Formula	Symmetry	Theory	Result
tetragonal NdAu2Al2 intermetallic	P4/nmm, #129	r2SCAN meta-GGA	worst-axis ρ_0λ 19.5 ×10⁻¹⁶ Ω m²
monoclinic Ag2SnSe2 (silver tin selenide)	C2/c, #15	r²SCAN+rVV10	imaginary part of the dielectric constant due to interband transitions at 0.5 eV 4.6; imaginary part of the dielectric constant due to interband transitions at 0.75 eV 3.6; imaginary part of the dielectric constant due to interband transitions at 1 eV 3.9; imaginary part of the dielectric constant due to interband transitions at 1.25 eV 8.7; imaginary part of the dielectric constant due to interband transitions at 1.5 eV 15; imaginary part of the dielectric constant due to interband transitions at 2 eV 26